{"formula": "TaV5C6", "sg": "C2/m", "case": "neutral C vacancy (site 2 of 2), 36-atom cell, from the pure elements", "xc": "HSE06", "remark": "doubtful: it includes the strain energy of another functional's geometry", "E_f [eV]": -0.69}
{"formula": "orthorhombic RuAg₂Zn₅", "sg": "Fmmm, No. 69", "case": "neutral silver monovacancy, 32-atom cell, from the pure elements", "xc": "PBEsol", "E_f [eV]": 0.60}
{"formula": "tetragonal La₃Cu₄P₄O₂", "sg": "I4/mmm, No. 139", "case": "neutral phosphorus monovacancy (5-fold site), 26-atom cell, from the pure elements", "xc": "r2SCAN", "E_f [eV]": 1.44}
{"formula": "orthorhombic La₄As₂TeS", "sg": "Imma, No. 74", "case": "neutral lanthanum monovacancy (next to 3 As, 1 S and 2 Te), 32-atom cell, from the pure elements", "xc": "SevenNet-0 (machine-learned potential)", "E_f [eV]": 2.50}